Simulation summary

Calculations on monoclinic Ge2 Ni1 Pt1 Ti2 (space group Pm, monoclinic) with r2SCAN yield a CBM effective mass of 1.50 mₑ.

Calculations on Co2Mn3Cr(PO4)6 (space group P1) with r²SCAN+U yield a CBM effective mass of 1.30 mₑ.

With r²SCAN+U, we obtain for orthorhombic Ba1 Mo6 O10 (space group Pnma, orthorhombic) a CBM effective mass of 4.20 mₑ.

Calculations on Li3Ba2USe6 (space group C2/m) with r²SCAN+rVV10 yield a CBM effective mass of 10.00 mₑ.

With r²SCAN+rVV10, we obtain for monoclinic C7H9BrCuN (space group C2/c, monoclinic) a CBM effective mass of 2.00 mₑ.

Calculations on tetragonal F7 Rb2 Tl1 V2 (space group I4/mmm, tetragonal) with r²SCAN+U yield a CBM effective mass of 0.71 mₑ.

With r²SCAN+rVV10, we obtain for monoclinic C15H11BF2N2 (space group C2/c, monoclinic) a CBM effective mass of 3.80 mₑ.

Calculations on monoclinic Mg1 Mn2 O12 Si4 (space group C2, monoclinic) with r²SCAN+U yield a CBM effective mass of 1.30 mₑ.

With r²SCAN+rVV10, we obtain for monoclinic Br12 Cd5 Ge1 (space group C2/m, monoclinic) a CBM effective mass of 0.42 mₑ.

Calculations on MnCl2·H2O (space group Pnma) with r²SCAN+U+rVV10 yield a CBM effective mass of 2.30 mₑ.

With r²SCAN+rVV10, we obtain for triclinic C8H8O4F2 (space group P-1, triclinic) a CBM effective mass of 2.20 mₑ.

With r²SCAN+rVV10, we obtain for K2AgI3 (space group Pnma) a CBM effective mass of 0.33 mₑ.

Calculations on cubic Br6 Cs2 K1 Mo1 (space group Fm-3m, cubic) with r²SCAN+U+rVV10 yield a CBM effective mass of 1.00 mₑ.

With r²SCAN+rVV10, we obtain for orthorhombic Cl7 K1 Na2 Sn2 (space group Imm2, orthorhombic) a CBM effective mass of 0.53 mₑ.

With r²SCAN+rVV10, we obtain for monoclinic C12H19NO6 (space group P21, monoclinic) a CBM effective mass of 5.60 mₑ.

Calculations on AgNb3O8 (space group P21/c) with r2SCAN yield a CBM effective mass of 4.70 mₑ.